First-principles data

hybrid DFT (HSE06) gives an O vacancy near the interface of amorphous SiO2 on amorphous InGaZnO4 (model 2) (0.4 Å into the amorphous SiO2 from interface 1, at a site bonded to 2 In + 1 Si) (remark: one site in one model; includes a wider rearrangement of the stack; this method missed its lab check) a thermodynamic charge-state transition energy (+2/0) measured from the valence band top of amorphous InGaZnO₄ of 1.55 eV, an E_C − E_t (+2/0, a-InGaZnO₄) of 1.07 eV, a thermodynamic charge-state transition energy (+2/0) measured from the valence band top of amorphous SiO₂ of 3.00 eV and an E_C − E_t (+2/0, a-SiO₂) of 4.47 eV.